Simulation summary

At the LDA level, intermetallic CaNiSn [No. 129] shows a density of electronic states g(E) within roughly 0.2 eV on either side of the Fermi level of 0.705 states/eV per atom.

According to HSE, GeSi7 [I-42m] has a calculated smallest direct gap of 1.259 eV.

According to PET-MAD-S 1.6 (machine-learned potential), SrN2 (strontium nitride) [No. 15] has a mean atomic volume of 15.4 Å³/atom.

At the r²SCAN level, cubic HfSrO3 (at p = 10 GPa) shows a mean atomic volume of 13.3 Å³/atom.

According to rev-vdW-DF2, SbSeCl [No. 156] (remark: without LO-TO splitting) has a highest phonon wavenumber at q = 0 (without LO–TO splitting) of 219 cm^-1.

At the PET-MAD-S 1.6 (machine-learned potential) level, TiMoAlN [P-6m2] shows a lowest ω_opt(Γ) (< 0 if imaginary) of 76.69 cm^-1.

At the LDA level, YScAs2 [R-3m] shows a formation enthalpy of -1.53 eV/atom.

According to r²SCAN, Pb4Sr2Sb3As [No. 8] has a maximum phonon frequency at Γ (simulation cell) of 153.3 cm^-1.

At the GGA-PBEsol level, La2PtCuC [P4/mmm] shows a density of electronic states g(E) within roughly 0.2 eV on either side of the Fermi level of 0.764 states/eV per atom, a G_Hill of 37.03 GPa, an E_Hill of 98.56 GPa, an elastic stiffness constant C11 of 158.2 GPa, an elastic stiffness constant C12 of 35.41 GPa and an elastic stiffness constant C13 of 54.52 GPa.

At the r²SCAN level, intermetallic Mg3Al [No. 225] shows a lowest ω_opt(Γ) (< 0 if imaginary) of 174.6 cm^-1.

According to r²SCAN, GaAlSrGe2O8 [No. 143] has a formation enthalpy of -2.42 eV/atom.

According to WC, LiCu2Si (lithium copper silicide) [No. 225] has a density of electronic states g(E) within roughly 0.2 eV on either side of the Fermi level of 0.222 states/eV per atom and a Fermi velocity averaged over the Fermi surface of 10.68 10⁵ m/s.

According to r2SCAN+D3(BJ)-ATM, SrCaMo2O8 (strontium calcium molybdenum oxide) [No. 82] has an effective mass of electrons of 2.77 m₀.

According to HSE, Rb2LiIrCl6 (rubidium lithium iridium chloride) [No. 87] (remark: doubtful) has an effective mass of electrons of 0.76 m₀.

At the MEAM (force field) level, intermetallic VPt3 [No. 221] (-2% [111] uniaxial strain) (remark: without LO-TO splitting) shows a highest phonon wavenumber at q = 0 (without LO–TO splitting) of 355 cm^-1.

According to r²SCAN, SnAlSe [P4/nmm] (remark: doubtful: it relaxed to a cell whose proportions differ from the given one's by over 8%) has a formation enthalpy of 0.05 eV/atom.

At the GGA-PBEsol level, intermetallic Mo2RhNi [No. 47] shows a bulk modulus of 279 GPa.

At the rMGGAC level, Li2BeSnTe4 (lithium beryllium tin telluride) [No. 82] shows a calculated VBM–CBM gap of 1.81 eV.

According to GGA-PBEsol, GaIn2BSb4 [No. 25] has a speed of sound (shear waves, polycrystal) of 2.143 km s⁻¹ and a θD from elastic constants of 233.3 K.

According to SG4, Hg2SeTe [P3m1] (on the lattice of Cd2SeTe) has a lowest ω_opt(Γ) (< 0 if imaginary) of 15.40 cm^-1.

According to rVV10, ordered NbSe0.75S1.25 [No. 8] has a lowest ω_opt(Γ) (< 0 if imaginary) of 109.0 cm^-1.

According to r2SCAN+rVV10, HfCo2B2 (hafnium cobalt boride) [No. 139] has a formation enthalpy of -0.66 eV/atom.

At the HSE level, Ga2S2Te [No. 109] shows a calculated VBM–CBM gap of 3.08 eV.

At the GGA-PBEsol level, PdSi2P3 [No. 44] shows a mean atomic volume of 18.1 Å³/atom.

According to LDA, intermetallic TiTaCu2 [No. 47] (cell parameters taken from TiTaAl2) has a density of electronic states g(E) within roughly 0.2 eV on either side of the Fermi level of 1.044 states/eV per atom and a Fermi velocity averaged over the Fermi surface of 3.787 10⁵ m/s.

According to GGA-PBEsol, AuGaSe2 (gold gallium selenide) [No. 84] has a bulk modulus of 9 GPa.

According to r²SCAN, Zn2Pt4ScYSr2 [No. 21] has a formation enthalpy of -0.95 eV/atom.

At the SCAN level, PbNb2O6 (lead niobium oxide) [No. 12] (remark: doubtful: it includes the strain energy of another functional's geometry) shows a formation enthalpy of -2.50 eV/atom.

According to GGA-PBEsol, Ta3NbAs4 [C2] has a mean atomic volume of 17.1 Å³/atom.

According to HSE, PbSnMg2S2Se2 [No. 8] has a mean atomic volume of 23.1 Å³/atom.

According to HSE, Hf6NiGe2 (hafnium nickel germanide) [No. 189] (-1% [0001] uniaxial strain) has a calculated VBM–CBM gap of 0.00 eV.

At the r²SCAN level, intermetallic Sc2ZnIn [No. 123] (sheared by +6.75% between the [100] and [001] axes) shows an average nearest-neighbour interatomic distance of 2.869 Å, a smallest first-neighbour distance of zinc of 2.824 Å and a longest Zn bond length in the first coordination shell of 2.964 Å.